Calculated properties

Formula	Space group	Case	Method	Remark	Result
KAuC2	P4/mmm, #123	(110) slab, 6.0 Å film	PBEsol	-	ionisation energy 4.97 eV
Fe13Ge3	Pm-3m	Mn substituting for Ge, 1 in 6	PBEsol	-	lattice parameter along the a axis 5.618 angstrom; average bond length at the dopant site (8 nearest neighbors) 2.398 angstrom; ΔV_atom/V_atom -0.471 %
FeSb2	Pnnm, #58	(010) slab, 16.1 Å film	PBEsol	-	average DOS within approximately ±0.2 eV of the Fermi level 0.699 states/eV per atom; largest on-site spin moment 1.710 μ_B
TiMoC2	R3m, #160	substitutional Si on the C site (site 2 of 2), 3.85% Si	PBEsol	-	average DOS within approximately ±0.4 eV of the Fermi level 0.123 states/eV per atom
In7GaGeP7	P1, #1	close pair	mBEEF	doubtful: it includes the strain energy of another functional's geometry	pair binding energy (negative = bound) -0.503 eV
Hf2IrPd	C2/m, #12	(001) slab, 6.6 Å film	r²SCAN	-	surface energy σ 2.08 J m⁻²
LaIrIn2	Cmcm, #63	(001) slab, 16.3 Å film	r²SCAN	-	average DOS within approximately ±0.2 eV of the Fermi level 0.544 states/eV per atom
Zr4BTe4	C2/m, #12	(010) slab, 3.7 Å film	PBEsol	-	electron work function 4.11 eV
Nb4Ir5	I4/mmm, #139	-	MACE-MPA-0 (machine-learned potential)	-	volume per atom 16.1 Å3/atom
AgCuIn2Se4	I-42m	(100) surface, 8.9 Å film	HSE06	-	ionisation energy 6.16 eV
Ti2As	Pnma, #62	substitutional Ga on the As site, 1 in 8	r²SCAN	-	lattice parameter along the a axis 6.639 angstrom; unit-cell parameter b 3.534 angstrom; length of lattice vector c 8.192 angstrom; average bond length at the dopant site (9 nearest neighbors) 2.670 angstrom; ΔV_atom/V_atom 0.530 %
In2Ga5P3Sb4	P1	Si substituting for Ga (site 3 of 5), 1 in 15	r²SCAN	doubtful	ΔE_sub 1.37 eV
SnGeSi4N8	Pm	-	PBEsol+D3	-	electron effective mass 0.47 m₀
BaCaAs2	P-6m2, #187	substitutional Si on the As site, 1 in 16	optB88-vdW	-	M_tot per cell 0.976 μ_B; largest on-site spin moment 0.142 μ_B
ScTaAu8	P4/m	-	AM05	doubtful: it includes the strain energy of another functional's geometry	mixing energy relative to TaAu4 and ScAu4 in the I4/m structure -26.65 meV atom⁻¹
La2VIr4Si3	P-4m2, #115	substitutional Ga on the Si site (5-fold site), 1 in 9	PBEsol	doubtful: it relaxed to a cell whose proportions differ from the given one's by over 8%	ΔE_sub 1.05 eV